Relaxed structures from a DFT study of these cases:
- an O vacancy with added F near the interface of SiO2 on the polar faces of 4H-SiC
- an O vacancy near the interface of SiO2 on the polar faces of 4H-SiC

They can include metastable forms and reference structures, such as a clean host or a free molecule. Learned potentials proposed many of the starting structures, and made any amorphous part.

A periodic cell (C91FH8O62Si120, net moment 1 μB), relaxed in r2SCAN:
282
Lattice="11.0972 0 0 -0.4268 11.089 0 -0.8096 0.6209 25.9901" pbc="T T T"
C 4.066 4.641 0.495
C 4.936 1.639 0.636
C 3.178 7.636 0.624
C 7.964 1.052 0.729
C 1.892 2.389 0.749
C 0.98 5.309 0.722
C 6.166 6.869 0.693
C 8.284 9.034 0.698
C 2.319 10.568 0.75
C 10.854 0.116 0.752
C 10.017 3.061 0.768
C 7.035 3.898 0.769
C 9.187 6.072 0.807
C 0.188 8.294 0.796
C 5.308 9.822 0.779
Si 3.632 2.904 1.233
Si 2.764 5.86 1.17
Si 6.596 2.185 1.345
Si 5.74 5.134 1.296
Si 4.886 8.091 1.338
Si 1.898 8.826 1.34
Si 7.038 10.328 1.274
Si 1.461 0.672 1.378
Si 0.61 3.581 1.379
Si 8.739 4.323 1.382
Si -0.222 6.591 1.433
Si 7.859 7.327 1.353
Si 9.989 9.505 1.378
Si 4.037 11.05 1.358
Si 9.64 1.373 1.489
C 2.754 5.845 3.119
C 6.593 2.153 3.228
C 3.62 2.901 3.159
C 5.73 5.115 3.192
C 7.878 7.321 3.231
C 4.88 8.076 3.215
C 1.907 8.807 3.226
C 7.036 10.312 3.187
C 4.036 11.04 3.235
C 1.47 0.669 3.255
C 9.602 1.393 3.322
C 0.619 3.613 3.253
C 8.737 4.358 3.254
C -0.221 6.576 3.282
C 10.002 9.526 3.256
Si 5.31 3.388 3.835
Si 2.338 4.128 3.818
Si 4.45 6.344 3.818
Si 1.498 7.071 3.848
Si 6.592 8.573 3.833
Si 6.174 0.429 3.857
Si 3.184 1.18 3.853
Si 0.21 1.898 3.909
Si 8.297 2.631 3.886
Si 10.447 4.846 3.886
Si 7.439 5.595 3.852
Si 9.583 7.807 3.884
Si 3.609 9.309 3.862
Si 0.622 10.028 3.877
Si 8.725 10.757 3.893
C 5.311 3.376 5.74
C 2.341 4.12 5.731
C 7.44 5.592 5.743
C 4.451 6.338 5.726
C 1.491 7.069 5.744
C 6.589 8.56 5.735
C 6.168 0.413 5.751
C 3.183 1.167 5.757
C 0.199 1.893 5.788
C 8.295 2.628 5.767
C 10.44 4.846 5.766
C 9.583 7.803 5.768
C 3.605 9.298 5.757
C 0.62 10.025 5.772
C 8.723 10.751 5.776
Si 1.48 0.666 6.4
Si 9.577 1.393 6.384
Si 6.585 2.135 6.376
Si 3.611 2.889 6.383
Si 0.638 3.625 6.378
Si 8.725 4.358 6.37
Si 5.728 5.107 6.359
Si 2.759 5.84 6.379
Si -0.218 6.574 6.37
Si 7.863 7.323 6.362
Si 4.883 8.063 6.369
Si 1.906 8.794 6.386
Si 10.009 9.529 6.396
Si 7.013 10.275 6.393
Si 4.035 11.021 6.387
C 5.725 5.112 8.247
C 7.861 7.332 8.242
C 1.477 0.67 8.294
C 9.575 1.393 8.261
C 6.579 2.128 8.263
C 3.611 2.886 8.288
C 0.641 3.628 8.261
C 8.728 4.358 8.252
C 2.757 5.841 8.282
C -0.215 6.582 8.25
C 4.884 8.064 8.269
C 1.905 8.797 8.282
C 10.009 9.536 8.284
C 7.012 10.279 8.288
C 4.032 11.021 8.289
Si 6.991 3.859 8.842
Si 9.16 6.113 8.833
Si 7.872 0.918 8.916
Si 4.88 1.652 8.939
Si 1.908 2.401 8.925
Si 10.035 3.11 8.854
Si 4.032 4.61 8.919
Si 1.05 5.347 8.911
Si 6.162 6.831 8.891
Si 3.186 7.566 8.916
Si 0.196 8.303 8.903
Si 8.294 9.047 8.905
Si 5.306 9.785 8.921
Si 2.329 10.524 8.917
Si -0.666 11.267 8.909
C 10.045 3.101 10.72
C 6.983 3.852 10.699
C 9.158 6.121 10.687
C 7.875 0.926 10.833
C 1.905 2.411 10.836
C 4.035 4.612 10.831
C 1.048 5.345 10.826
C 6.164 6.831 10.795
C 3.189 7.57 10.829
C 0.191 8.298 10.797
C 8.292 9.049 10.803
C 5.306 9.786 10.833
C 2.323 10.527 10.812
C -0.67 11.275 10.805
C 4.878 1.651 10.872
Si 8.728 4.358 11.12
Si 1.467 0.678 11.416
Si 5.768 5.092 11.4
Si -0.264 6.564 11.404
Si 7.88 7.302 11.397
Si 1.892 8.801 11.422
Si 10.009 9.544 11.4
Si 7.017 10.282 11.444
Si 9.586 1.43 11.454
Si 6.6 2.168 11.456
Si 3.6 2.901 11.5
Si 0.598 3.622 11.46
Si 2.76 5.844 11.457
Si 4.898 8.06 11.466
Si 4.017 11.001 11.479
C 8.732 4.339 12.849
C 1.471 0.673 13.286
C 5.808 5.078 13.289
C -0.291 6.534 13.311
C 7.895 7.272 13.301
C 1.873 8.793 13.307
C 10.009 9.559 13.279
C 7.015 10.278 13.342
C 9.577 1.454 13.437
C 6.613 2.174 13.398
C 0.559 3.626 13.421
C 2.775 5.855 13.372
C 4.912 8.052 13.42
C 4.014 10.979 13.413
C 3.576 2.916 13.474
Si 7.629 5.44 13.823
Si 8.349 2.874 13.905
Si 10.192 4.794 13.873
Si 4.545 6.294 13.93
Si 1.412 7.067 13.905
Si 9.591 7.813 13.852
Si 0.609 10.038 13.89
Si 8.723 10.783 13.934
Si 6.165 0.427 13.968
Si 3.159 1.147 13.968
Si 0.213 1.877 13.986
Si 5.341 3.409 13.966
Si 2.242 4.189 14.043
Si 6.655 8.525 13.97
Si 3.553 9.215 14.027
C 8.715 4.404 15.174
H 1.254 7.141 15.354
O 9.536 7.951 15.494
O 6.039 0.422 15.594
O 2.949 1.025 15.617
O 5.493 3.613 15.613
O 4.759 6.16 15.576
O 6.978 8.57 15.617
O 0.662 10.201 15.555
O 8.73 10.53 15.578
O 0.404 1.66 15.67
O 2.006 4.458 15.675
O 3.325 8.944 15.666
Si 8.481 9.015 16.122
Si 1.509 0.551 16.193
H 8.699 4.445 16.26
Si 5.176 4.907 16.526
Si 6.201 0.742 17.144
H 10.36 1.697 17.079
Si 2.397 5.109 17.104
O 2.431 6.732 17.128
Si 3.104 8.201 17.087
O 7.412 1.792 17.336
O 3.881 4.564 17.444
O 6.268 5.279 17.664
O 8.75 8.966 17.704
O 4.855 1.42 17.769
O 4.553 8.155 17.789
O 1.185 11.493 17.832
O 6.074 10.407 17.886
O 9.988 1.491 17.952
O 2.112 9.076 18.085
O 1.488 4.566 18.332
Si 8.588 2.142 18.381
O 8.73 3.758 18.533
Si 5.566 9.068 18.638
O 8.935 6.476 18.699
Si 8.372 7.975 18.907
Si 1.624 10.36 18.873
O 6.775 8.092 19.095
Si 4.539 2.212 19.151
O 2.97 2.577 19.282
Si 5.87 5.029 19.253
O 5.481 3.47 19.42
Si 8.693 5.066 19.487
Si 1.871 3.696 19.656
H 4.825 5.924 19.74
F 0.084 10.029 19.655
O 8.147 1.437 19.778
O 4.782 9.548 19.957
O 7.219 5.22 20.136
O 0.513 2.991 20.202
O 9.092 8.587 20.232
O 2.464 10.672 20.204
O 4.933 1.161 20.312
O 9.801 4.885 20.643
Si 4.06 10.764 20.704
O 2.437 4.639 20.873
Si 9.994 9.663 20.944
Si 8.638 1.206 21.288
Si -0.519 3.62 21.3
O 9.275 11.023 21.295
O 9.506 2.497 21.721
O 1.064 6.693 21.742
O -0.164 9.023 22.043
O 7.342 0.917 22.208
Si 1.671 5.242 22.18
O 4.536 10.642 22.235
O 0.415 4.226 22.493
Si 0.232 7.613 22.78
Si 5.617 11.523 23.098
O 9.972 6.825 23.197
O 2.545 5.518 23.501
O 5.199 1.576 23.81
O 1.175 7.928 24.038
O 8.859 4.467 24.074
O 4.115 3.709 24.207
O 9.757 2.032 24.299
O 5.083 6.006 24.296
O 3.953 8.207 24.261
O 6.683 8.261 24.262
O 2.384 10.131 24.315
O 8.712 10.38 24.305
O 6.17 10.665 24.321
O 0 11.244 24.314
O 2.615 1.596 24.351
Si 9.593 5.888 24.475
Si 3.691 5.183 24.617
Si 4.066 2.218 24.755
Si 5.331 7.523 24.824
Si 2.466 8.584 24.782
Si 7.327 9.673 24.848
Si 1.498 11.332 24.906
Si 9.635 11.632 24.89
Si 8.8 3.133 25.041
O 7.442 2.157 25.309
O -0.083 5.694 25.271
O 8.543 6.771 25.341
H 1.002 3.022 25.644
H 6.259 4.505 25.665
H -0.644 8.87 25.691
H 4.463 10.453 25.677

A periodic cell (C91FH8O62Si120, charge -1), relaxed in r2SCAN:
282
Lattice="11.0972 0 0 -0.4268 11.089 0 -0.8096 0.6209 25.9901" pbc="T T T"
C 4.063 4.638 0.495
C 4.936 1.637 0.636
C 3.174 7.631 0.616
C 7.966 1.052 0.719
C 0.977 5.31 0.715
C 6.159 6.867 0.691
C 8.275 9.034 0.684
C 10.853 0.119 0.751
C 1.888 2.387 0.751
C 10.018 3.06 0.775
C 7.036 3.896 0.768
C 9.19 6.076 0.799
C 0.186 8.295 0.792
C 5.307 9.821 0.773
C 2.32 10.567 0.751
Si 3.63 2.901 1.22
Si 2.758 5.859 1.157
Si 6.599 2.18 1.334
Si 5.739 5.134 1.282
Si 7.856 7.328 1.335
Si 4.879 8.089 1.32
Si 1.899 8.823 1.33
Si 7.037 10.328 1.254
Si 1.46 0.665 1.368
Si 0.609 3.587 1.37
Si 8.743 4.325 1.374
Si -0.221 6.591 1.424
Si 9.983 9.506 1.359
Si 4.036 11.047 1.351
Si 9.637 1.372 1.479
C 2.754 5.845 3.118
C 6.597 2.153 3.225
C 3.622 2.899 3.154
C 5.73 5.113 3.186
C 7.878 7.321 3.223
C 4.88 8.074 3.208
C 1.908 8.807 3.223
C 10.002 9.523 3.247
C 7.037 10.315 3.18
C 4.037 11.038 3.233
C 1.47 0.671 3.252
C 9.604 1.391 3.318
C 0.622 3.612 3.253
C 8.738 4.36 3.251
C -0.217 6.574 3.28
Si 3.186 1.179 3.849
Si 5.312 3.388 3.834
Si 2.343 4.127 3.813
Si 7.44 5.596 3.844
Si 4.451 6.342 3.815
Si 1.5 7.073 3.843
Si 6.594 8.573 3.826
Si 6.173 0.431 3.851
Si 0.212 1.897 3.911
Si 8.301 2.635 3.88
Si 10.448 4.846 3.883
Si 9.585 7.806 3.878
Si 3.609 9.308 3.857
Si 0.621 10.028 3.87
Si 8.729 10.753 3.887
C 6.171 0.416 5.747
C 5.313 3.378 5.738
C 2.345 4.123 5.729
C 7.443 5.594 5.739
C 4.456 6.341 5.723
C 1.496 7.072 5.742
C 6.592 8.564 5.728
C 3.185 1.171 5.754
C 0.202 1.896 5.789
C 8.298 2.63 5.763
C 10.445 4.847 5.764
C 9.587 7.806 5.763
C 3.609 9.303 5.754
C 0.623 10.028 5.768
C 8.726 10.754 5.771
Si 1.483 0.667 6.402
Si 9.58 1.394 6.384
Si 6.586 2.136 6.375
Si 3.613 2.89 6.386
Si 0.641 3.626 6.381
Si 8.729 4.359 6.37
Si 5.73 5.108 6.358
Si 2.764 5.841 6.381
Si -0.214 6.576 6.369
Si 7.867 7.325 6.358
Si 4.887 8.066 6.367
Si 1.909 8.797 6.386
Si 10.012 9.53 6.395
Si 7.017 10.277 6.391
Si 4.038 11.025 6.388
C 8.732 4.354 8.248
C 5.726 5.106 8.243
C -0.21 6.577 8.246
C 7.864 7.328 8.234
C 1.48 0.668 8.293
C 9.578 1.389 8.258
C 6.581 2.124 8.26
C 3.612 2.882 8.287
C 0.646 3.624 8.261
C 2.76 5.836 8.28
C 4.888 8.061 8.262
C 1.908 8.795 8.277
C 10.012 9.532 8.28
C 7.014 10.278 8.283
C 4.035 11.02 8.286
Si 6.994 3.854 8.843
Si 9.164 6.11 8.831
Si 7.874 0.915 8.92
Si 4.882 1.65 8.948
Si 1.91 2.397 8.936
Si 10.041 3.103 8.858
Si 4.033 4.602 8.927
Si 1.054 5.341 8.919
Si 6.166 6.825 8.888
Si 3.189 7.561 8.917
Si 0.199 8.296 8.903
Si 8.295 9.042 8.904
Si 5.308 9.783 8.924
Si 2.332 10.521 8.922
Si -0.663 11.263 8.914
C 10.053 3.09 10.72
C 6.986 3.842 10.694
C 9.164 6.112 10.68
C 7.876 0.919 10.829
C 1.905 2.401 10.847
C 4.035 4.597 10.838
C 1.052 5.333 10.832
C 6.167 6.819 10.78
C 3.194 7.559 10.818
C 0.194 8.287 10.791
C 8.291 9.039 10.796
C 5.305 9.782 10.827
C 2.327 10.52 10.809
C -0.669 11.268 10.804
C 4.877 1.648 10.88
Si 8.733 4.348 11.117
Si 1.471 0.665 11.433
Si 5.77 5.083 11.401
Si -0.255 6.554 11.413
Si 7.88 7.291 11.394
Si 1.899 8.79 11.424
Si 10.01 9.534 11.4
Si 7.015 10.276 11.448
Si 9.586 1.42 11.466
Si 6.604 2.159 11.467
Si 3.593 2.889 11.537
Si 0.603 3.612 11.485
Si 2.765 5.837 11.47
Si 4.905 8.05 11.46
Si 4.018 10.998 11.5
C 8.74 4.331 12.841
C 1.469 0.657 13.289
C 5.811 5.066 13.278
C -0.281 6.525 13.316
C 7.898 7.259 13.285
C 1.886 8.786 13.289
C 10.009 9.543 13.26
C 7.013 10.276 13.331
C 9.58 1.444 13.436
C 6.614 2.172 13.398
C 0.561 3.609 13.449
C 2.785 5.854 13.37
C 4.929 8.04 13.381
C 4.015 10.981 13.422
C 3.565 2.901 13.52
Si 7.631 5.429 13.812
Si 8.352 2.871 13.899
Si 10.193 4.784 13.877
Si 4.559 6.294 13.934
Si 1.429 7.072 13.918
Si 9.591 7.804 13.858
Si 0.613 10.017 13.89
Si 8.725 10.768 13.931
Si 6.165 0.425 13.994
Si 3.134 1.113 14.048
Si 0.22 1.841 14.038
Si 5.337 3.403 13.991
Si 6.66 8.52 13.962
Si 3.578 9.205 14.018
Si 2.236 4.206 14.091
C 8.711 4.402 15.166
H 1.283 7.167 15.365
O 9.519 7.936 15.484
O 0.633 10.114 15.527
O 6.063 0.457 15.609
O 5.495 3.621 15.618
O 4.814 6.158 15.558
O 6.979 8.566 15.589
O 3.437 8.908 15.608
O 8.728 10.516 15.556
O 2.877 0.929 15.673
O 0.389 1.57 15.686
O 1.96 4.58 15.688
Si 8.474 9.008 16.135
Si 1.444 0.409 16.324
H 8.687 4.444 16.252
Si 5.164 4.909 16.549
H 10.355 1.764 17.088
Si 2.381 5.255 17.128
O 2.499 6.869 17.144
Si 3.242 8.341 17.138
Si 6.192 0.797 17.18
O 7.399 1.864 17.338
O 3.836 4.606 17.413
O 4.842 1.512 17.733
O 6.244 5.217 17.702
O 4.745 8.134 17.725
O 8.738 8.995 17.688
O 6.07 10.478 17.926
O 0.904 11.268 17.908
O 9.964 1.604 17.957
O 2.542 9.466 18.007
O 1.456 4.714 18.342
Si 8.566 2.228 18.404
O 8.7 3.85 18.554
Si 5.61 9.106 18.683
O 8.891 6.562 18.788
F 0.587 8.523 18.885
Si 8.459 8.116 19.016
Si 1.26 10.02 19.046
Si 4.412 2.199 19.14
O 2.852 2.632 19.182
O 6.853 8.222 19.212
Si 5.806 4.994 19.294
O 5.354 3.454 19.497
Si 8.634 5.147 19.533
Si 1.797 3.763 19.628
H 4.77 5.929 19.724
O 8.13 1.513 19.789
O 4.759 9.527 19.969
O 0.421 3.103 20.171
O 7.146 5.21 20.175
O 9.232 8.794 20.224
O 4.683 1.093 20.268
O 2.308 10.408 20.34
O 9.718 4.961 20.713
Si -0.748 9.936 20.687
Si 3.875 10.664 20.681
O 2.402 4.644 20.883
Si 8.671 1.203 21.28
Si -0.592 3.68 21.312
O 9.325 11.104 21.337
O 1.065 6.732 21.747
O 9.438 2.568 21.757
O -0.139 9.128 22.038
O 7.323 0.925 22.184
Si 1.628 5.274 22.169
O 4.479 10.641 22.208
O 0.372 4.267 22.507
Si 0.21 7.728 22.703
Si 5.594 11.498 23.019
O 9.986 6.871 23.196
O 2.528 5.505 23.504
O 5.207 1.548 23.816
O 1.152 7.94 24.032
O 8.849 4.5 24.1
O 4.135 3.706 24.225
O 9.781 2.056 24.317
O 5.081 5.997 24.305
O 3.944 8.195 24.264
O 6.687 8.242 24.277
O 2.409 10.139 24.342
O 8.704 10.397 24.329
O 6.147 10.643 24.275
O 0.002 11.245 24.333
O 2.611 1.607 24.369
Si 9.619 5.925 24.442
Si 3.68 5.179 24.591
Si 4.081 2.204 24.733
Si 2.444 8.575 24.748
Si 5.324 7.52 24.809
Si 7.312 9.681 24.812
Si 1.502 11.332 24.894
Si 9.634 11.641 24.87
Si 8.808 3.15 25.029
O 7.452 2.163 25.312
O -0.077 5.678 25.275
O 8.578 6.798 25.347
H 0.996 3.018 25.646
H 6.254 4.503 25.663
H -0.64 8.865 25.687
H 4.466 10.454 25.67

A periodic cell (C91FH8O62Si120, net moment 1 μB), relaxed in r2SCAN:
282
Lattice="11.0972 0 0 -0.4268 11.089 0 -0.8096 0.6209 25.9901" pbc="T T T"
C 4.046 4.631 0.505
C 3.16 7.623 0.632
C 7.945 1.033 0.738
C 4.91 1.635 0.657
C 0.959 5.293 0.73
C 6.143 6.858 0.702
C 8.261 9.024 0.694
C 10.838 0.111 0.769
C 1.871 2.379 0.762
C 9.998 3.045 0.785
C 7.019 3.884 0.774
C 9.171 6.061 0.813
C 0.171 8.285 0.8
C 5.292 9.813 0.778
C 2.304 10.554 0.76
Si 3.609 2.898 1.24
Si 2.741 5.849 1.17
Si 6.581 2.171 1.346
Si 5.725 5.125 1.292
Si 7.841 7.317 1.346
Si 4.866 8.082 1.332
Si 1.883 8.814 1.344
Si 7.021 10.316 1.269
Si 1.448 0.658 1.381
Si 0.591 3.573 1.385
Si 8.724 4.312 1.388
Si -0.237 6.581 1.431
Si 9.97 9.495 1.373
Si 4.02 11.038 1.361
Si 9.618 1.361 1.497
C 2.742 5.839 3.124
C 6.585 2.147 3.233
C 3.609 2.896 3.165
C 5.719 5.107 3.192
C 7.867 7.315 3.23
C 4.87 8.069 3.215
C 1.896 8.801 3.231
C 7.025 10.307 3.189
C 4.026 11.032 3.24
C 1.46 0.665 3.26
C 9.592 1.384 3.33
C 0.609 3.604 3.262
C 8.726 4.352 3.26
C -0.229 6.568 3.285
C 9.991 9.517 3.255
Si 5.301 3.383 3.841
Si 2.331 4.123 3.821
Si 4.441 6.337 3.821
Si 1.489 7.068 3.849
Si 6.584 8.567 3.834
Si 6.163 0.425 3.858
Si 3.177 1.175 3.856
Si 0.202 1.892 3.92
Si 8.289 2.629 3.888
Si 10.437 4.84 3.889
Si 7.43 5.591 3.851
Si 9.574 7.8 3.884
Si 3.598 9.303 3.863
Si 0.611 10.022 3.878
Si 8.718 10.746 3.896
C 5.309 3.378 5.741
C 2.338 4.123 5.732
C 7.438 5.593 5.743
C 4.45 6.34 5.725
C 1.489 7.071 5.744
C 6.587 8.563 5.733
C 6.166 0.414 5.751
C 3.18 1.17 5.757
C 0.196 1.895 5.793
C 8.293 2.629 5.768
C 10.438 4.847 5.767
C 9.581 7.805 5.767
C 3.603 9.301 5.757
C 0.617 10.027 5.772
C 8.72 10.752 5.776
Si 1.478 0.666 6.401
Si 9.575 1.393 6.385
Si 6.582 2.135 6.376
Si 3.609 2.891 6.384
Si 0.636 3.627 6.38
Si 8.724 4.359 6.371
Si 5.726 5.109 6.358
Si 2.759 5.842 6.38
Si -0.22 6.576 6.37
Si 7.862 7.325 6.361
Si 4.881 8.064 6.368
Si 1.904 8.796 6.387
Si 10.007 9.529 6.397
Si 7.012 10.275 6.393
Si 4.034 11.024 6.388
C 8.731 4.358 8.248
C 5.727 5.111 8.241
C -0.212 6.582 8.246
C 7.864 7.332 8.236
C 1.479 0.67 8.29
C 9.577 1.391 8.257
C 6.582 2.127 8.258
C 3.613 2.886 8.283
C 0.644 3.629 8.258
C 2.759 5.842 8.277
C 4.888 8.063 8.263
C 1.907 8.797 8.277
C 10.011 9.535 8.281
C 7.016 10.28 8.284
C 4.035 11.021 8.284
Si 6.994 3.858 8.838
Si 9.164 6.115 8.829
Si 7.875 0.918 8.915
Si 4.884 1.653 8.936
Si 1.91 2.402 8.923
Si 10.04 3.107 8.852
Si 4.035 4.609 8.916
Si 1.054 5.347 8.911
Si 6.167 6.831 8.887
Si 3.19 7.566 8.914
Si 0.198 8.301 8.902
Si 8.298 9.046 8.904
Si 5.311 9.784 8.919
Si 2.332 10.523 8.914
Si -0.663 11.266 8.909
C 10.055 3.097 10.713
C 6.99 3.85 10.689
C 9.167 6.121 10.678
C 7.882 0.923 10.825
C 1.911 2.411 10.829
C 4.043 4.612 10.823
C 1.055 5.345 10.821
C 6.173 6.829 10.782
C 3.198 7.569 10.819
C 0.197 8.297 10.792
C 8.3 9.046 10.8
C 5.315 9.785 10.822
C 2.332 10.526 10.801
C -0.664 11.275 10.8
C 4.885 1.653 10.864
Si 8.737 4.356 11.108
Si 1.477 0.677 11.41
Si 5.777 5.094 11.391
Si -0.253 6.564 11.404
Si 7.888 7.301 11.395
Si 1.901 8.801 11.418
Si 10.019 9.544 11.402
Si 7.025 10.281 11.444
Si 9.591 1.427 11.456
Si 6.611 2.165 11.452
Si 3.606 2.904 11.498
Si 0.608 3.624 11.458
Si 2.769 5.846 11.456
Si 4.911 8.059 11.458
Si 4.028 11.001 11.473
C 8.746 4.341 12.832
C 1.484 0.68 13.267
C 5.824 5.081 13.271
C -0.277 6.537 13.308
C 7.91 7.273 13.293
C 1.888 8.799 13.291
C 10.025 9.561 13.273
C 7.029 10.282 13.333
C 9.591 1.455 13.434
C 6.628 2.178 13.384
C 0.572 3.629 13.412
C 2.791 5.862 13.363
C 4.935 8.052 13.394
C 4.031 10.983 13.392
C 3.591 2.924 13.458
Si 7.644 5.44 13.807
Si 8.363 2.882 13.889
Si 10.202 4.796 13.861
Si 4.564 6.3 13.922
Si 1.43 7.077 13.903
Si 9.604 7.819 13.862
Si 0.63 10.047 13.889
Si 8.738 10.781 13.938
Si 6.177 0.431 13.966
Si 3.175 1.15 13.955
Si 0.233 1.878 13.994
Si 5.356 3.413 13.963
Si 2.255 4.196 14.044
Si 6.673 8.53 13.97
Si 3.577 9.216 14.006
C 8.726 4.409 15.158
H 1.273 7.158 15.35
O 9.546 7.956 15.494
O 0.693 10.218 15.537
O 6.058 0.442 15.583
O 2.976 1.038 15.587
O 5.522 3.622 15.595
O 4.8 6.161 15.554
O 6.998 8.574 15.605
O 3.386 8.923 15.616
O 8.744 10.53 15.571
O 0.439 1.667 15.657
O 2.004 4.477 15.662
Si 8.496 9.02 16.147
Si 1.549 0.559 16.211
H 8.705 4.449 16.244
Si 5.198 4.91 16.522
Si 6.221 0.763 17.144
H 10.395 1.739 17.121
Si 2.414 5.128 17.098
O 2.478 6.745 17.087
Si 3.169 8.216 17.066
O 7.451 1.796 17.312
O 3.893 4.557 17.41
O 6.288 5.28 17.65
O 4.884 1.478 17.738
O 4.626 8.135 17.74
O 8.763 8.983 17.715
O 1.685 0.441 17.813
O 6.076 10.422 17.869
O 10.007 1.522 17.98
O 2.242 9.144 17.999
O 1.508 4.59 18.324
Si 8.6 2.168 18.39
O 8.737 3.791 18.496
Si 5.595 9.066 18.624
O 8.962 6.499 18.667
Si 8.408 8.002 18.944
Si 1.58 10.32 18.86
Si 4.562 2.231 19.144
O 6.796 8.085 19.061
Si 5.899 5.047 19.249
O 3.003 2.625 19.297
O 5.505 3.492 19.421
F 0.203 9.84 19.436
Si 8.719 5.098 19.457
Si 1.884 3.723 19.658
H 4.847 5.943 19.718
O 8.118 1.506 19.789
O 4.821 9.541 19.95
O 7.248 5.247 20.122
O 0.532 3.012 20.199
O 2.495 10.681 20.155
O 4.973 1.158 20.273
O 9.052 8.555 20.293
O 9.819 4.896 20.617
Si 4.054 10.765 20.653
O 2.422 4.695 20.871
Si 8.581 1.246 21.309
Si -0.518 3.628 21.285
O 9.075 11.007 21.409
O 9.504 2.518 21.726
Si 9.201 9.403 21.659
O 1.044 6.749 21.767
O 7.247 1.081 22.231
Si 1.639 5.287 22.169
O -0.397 9.027 22.218
O 4.506 10.669 22.207
O 0.403 4.25 22.488
Si 0.163 7.635 22.799
Si 5.577 11.541 23.074
O 9.959 6.732 23.203
O 2.523 5.53 23.506
O 5.157 1.532 23.885
O 8.798 4.445 24.106
O 1.125 7.907 24.079
O 4.08 3.697 24.223
O 9.753 2.031 24.318
O 5.067 5.983 24.315
O 3.923 8.18 24.273
O 6.664 8.232 24.289
O 2.374 10.116 24.335
O 6.161 10.643 24.269
O -0.019 11.226 24.342
O 2.572 1.596 24.384
O 8.702 10.381 24.353
Si 9.574 5.846 24.484
Si 3.661 5.177 24.607
Si 4.026 2.21 24.774
Si 5.305 7.506 24.826
Si 2.43 8.561 24.775
Si 7.301 9.663 24.828
Si 1.479 11.313 24.908
Si 9.624 11.633 24.901
Si 8.777 3.11 25.051
O 7.429 2.127 25.328
O -0.105 5.638 25.293
O 8.546 6.758 25.355
H 0.982 3.012 25.657
H 6.242 4.493 25.67
H -0.654 8.86 25.695
H 4.452 10.447 25.675
